When monoclinic Pd<sub>16</sub>AgAu in C2/m is calculated with GFN1-xTB (tight binding), the volume is 16.2 Å³/atom.
We ran PET-OMat-S (machine-learned potential) on tetragonal Pt<sub>2</sub>Ni<sub>3</sub>Pd<sub>3</sub>Ge<sub>4</sub>Si<sub>4</sub> in I4mm and found that its volume is 14.4 Å³/atom.
We ran PET-OMat-S (machine-learned potential) on CoRuPt2Ni3 in Imm2, No. 44 and found that its volume is 12.8 Å³/atom.
When monoclinic PbSnTe<sub>2</sub> in P2<sub>1</sub>/m is calculated with rev-vdW-DF2, the volume is 33.5 Å³/atom.
When Ga2Al3As4Sb in Imm2 is calculated with hybrid DFT (HSE06), the volume is 24.1 Å³/atom.
We ran OFR2 on hexagonal TiHf<sub>8</sub> in P6/mmm and found that its volume is 21.0 Å³/atom.
When orthorhombic RhPtGe<sub>2</sub> in Pmn2<sub>1</sub> is calculated with DFT (r2SCAN), the volume is 15.7 Å³/atom.
We ran PET-OMat-S (machine-learned potential) on orthorhombic Sc<sub>3</sub>Ir<sub>2</sub>Cu in Cmmm and found that its volume is 17.0 Å³/atom.